| Formula | Space group | Case | Method | Remark | Work function Φ [eV] |
|---|---|---|---|---|---|
| PdAg₃(100) surface | I4/mmm, tetragonal | d_slab = 8.2 Å | LDA | - | 4.91 |
| TiS | - | (112̄0)-oriented slab, approximately 8 Å thick | LDA | - | 4.02 |
| ZrCuSi₂(100) surface | P4/nmm, tetragonal | d_slab = 5.5 Å | RPBE | - | 4.10 |
| cubic TiH₂(111) surface | - | d_slab = 7.7 Å | PBE | - | 4.15 |
| GeBi₂Te₄ | - | Br incorporated on the Te sublattice (next to 6 Bi) in a sheet, 6.25% Br-doped, at an in-plane biaxial strain of +3% | r²SCAN+rVV10 | doubtful | 4.32 |
| ordered TiSi₀.₅Ge₀.₅(010) surface | C2/m, monoclinic | d_slab = 3.6 Å | PBEsol | - | 3.87 |
| ScS | - | (001)-oriented slab, thickness ≈ 8 Å, Sn substituted for the outermost Sc | PBE | - | 3.50 |
| TaMo | Cmmm | (010) surface, 9.3 Å film | LDA | - | 4.49 |
| HfNbN2 | Pmmn | (001) surface, 15.8 Å film | PBEsol | - | 3.69 |
| SrAg₂As₂(100) surface | P4/nmm, tetragonal | d_slab = 6.6 Å | revPBE+D3(BJ) | - | 4.15 |
| FeNiS₂ | - | nanosheet | r2SCAN | doubtful | 5.02 |
| CoNi2Al3 | P-3m1 | (10-10) surface, 14.0 Å film | LDA | - | 4.52 |